crystal & system & theory & remark & result \\
\hline
beta-Ga$_{2}$O$_{3}$ & Rh$_{\mathrm{Ga}}$ center, 6-fold O-coordinated Ga site, mean distance 2.00 Å, total magnetic moment 2 μB for q = +2 and 1 μB for q = +1 & r2SCAN & one charge would lose its carrier to a band; this method missed its lab check & (2+/+) double donor level above the valence band -0.07 eV; (2+/+) double donor level below the conduction band 3.09 eV \\
gaseous HiPr-amd & name: N,N'-diisopropylacetamidine & binary-encounter-Bethe (BEB) theory on G0W0 levels//ωB97X-D3(BJ) & not checked against measurements & peak position of the electron-impact ionization cross section 74 eV \\
otherwise bare amorphous InGaZnO$_{4}$ slab carrying 6.0 adsorbed HCl per nm² & removal of one surface atom as H2O(g), simulation cell with a 1.16 nm² cross-section parallel to the surface & r2SCAN+rVV10 & not checked against measurements; a rebuilt layer, which a real surface needn't reach; an upper bound; one patch of a glass that a learned potential made & energy cost of removal at the easiest site found, with any ligands abstracted from the surface 0.82 eV \\
interstitial nitrogen near the interface of SiO$_{2}$ on Si$_{3}$N$_{4}$ & on the a-SiO$_{2}$ side, 1.2 Å from interface 1, bonds: 1 N at charge +3, 3 Si at charge -3 & HSE06 & one site in one model; includes a wider rearrangement of the stack; the defect moves or rebonds away from this site; not converged with the cell's size; its depth differs with its charge; this method missed its lab check & effective correlation energy U (negative for negative-U behavior), charge state -2 -1.86 eV \\